DFT results

| compound | space group | system | functional | remark | ΔE_sub [eV] |
|---|---|---|---|---|---|
| Nb2In | I4/mmm, tetragonal | Ta atom occupying a Nb lattice site, 1 of 18 replaced | PBEsol | - | 0.1 |
| SrAu2Ge2 | Cmme, orthorhombic | Al atom occupying a Ge lattice site (4-fold site), 1 of 12 replaced | HSE06 | - | -0.6 |
| Ti6PtSn | Pm-3, cubic | Zn atom occupying a Pt lattice site, 1 of 4 replaced | r2SCAN | - | 2.1 |
| TiMoC2 | R-3m, rhombohedral | Pb atom occupying a Mo lattice site, 1 of 7 replaced | PBEsol | - | 7.1 |
| Ti3SiO8 | P2/m, monoclinic | Al atom occupying a Si lattice site, 1 of 4 replaced | r2SCAN | - | 0.5 |
| monoclinic As2Te3 | - | Be atom occupying an As lattice site (6-fold site), 1 of 12 replaced | r2SCAN | doubtful: it includes the strain energy of another functional's geometry | 0.2 |
| Sc2Cu2Zn | P4/mbm | In substituting for Zn, 1 in 6 | PET-OMat-S (machine-learned potential) | - | -0.5 |
| Pt6CuSb | Fm-3m, cubic | Ge atom occupying a Sb lattice site, 1 of 4 replaced | GAM | doubtful: it includes the strain energy of another functional's geometry | -0.2 |
| Mg2ZnS2Se | Cmc21, orthorhombic | Cu atom occupying a Zn lattice site, 1 of 8 replaced | r2SCAN+D4 | doubtful: it includes the strain energy of another functional's geometry | 2.1 |
| SnGe3 | P-6m2, hexagonal | Ga atom occupying a Ge lattice site (site 4 of 6), 1 of 36 replaced | PBEsol | - | 0.2 |
| In2Ga3Sb5 | F222, orthorhombic | Ge atom occupying a Ga lattice site (site 2 of 2), 1 of 9 replaced | HSE06 | - | 1.4 |
| Mg3Pt3Zn2 | P63/mcm | Al substituting for Zn, 1 in 8 | LDA | doubtful: it includes the strain energy of another functional's geometry | -0.8 |